Computed values

Ga vacancy with added 2 H near the interface of amorphous SiO2 on amorphous InGaZnO4, 2.6 Å into the amorphous InGaZnO4 from interface 1 / HISS (remark: one site in one model; includes a wider rearrangement of the stack; not checked against measurements) / passivation reaction energy (negative if exothermic) exchanging atoms with H2 molecules (Fermi level at mid-gap of amorphous InGaZnO4): -5.31 eV
C dangling bond with three Si neighbors and an added H atom near the 4H-SiC(11-20)/SiO2 interface, 0.9 Å into the 4H-SiC from interface 2 / r2SCAN meta-GGA (remark: one site in one model; a lower structure may be missing; the same calculation in HSE06 missed its lab check) / passivation reaction energy (negative if exothermic) exchanging atoms with H2 molecules (Fermi level at mid-gap of 4H-SiC): -1.92 eV
V_O with 2 added H near the a-HfO2/a-In3GaZn2O8 interface, 2.9 Å into the amorphous In3GaZn2O8 from interface 1 / HISS (remark: one site in one model; includes a wider rearrangement of the stack; a lower structure may be missing; the passivant doesn't stay bonded at the defect; not checked against measurements) / passivation reaction energy (negative if exothermic) exchanging atoms with H2 molecules (Fermi level at mid-gap of amorphous In3GaZn2O8): -2.42 eV
V_O with 2 added H near the a-Al2O3/a-InGaZnO4 interface, 1.4 Å into the amorphous Al2O3 from interface 2 / HSE06 hybrid DFT (remark: one site in one model; a nearby site is lower; a lower state of another sort isn't counted; a lower structure may be missing; the passivant doesn't stay bonded at the defect; includes a wider rearrangement of the stack; an unsure charge correction; not checked against measurements) / passivation reaction energy (negative if exothermic) exchanging atoms with H2 molecules (Fermi level at mid-gap of amorphous InGaZnO4): -3.26 eV
an O vacancy with added H near the interface of amorphous Al2O3 on amorphous InGaZn4O7, 2.2 Å into the amorphous InGaZn4O7 from interface 1 / r2SCAN meta-GGA (remark: one site in one model; a lower structure may be missing; the passivant doesn't stay bonded at the defect; includes a wider rearrangement of the stack; its depth differs with its charge; not checked against measurements) / passivation reaction energy (negative if exothermic) exchanging atoms with H2 molecules (Fermi level at mid-gap of amorphous InGaZn4O7): -0.85 eV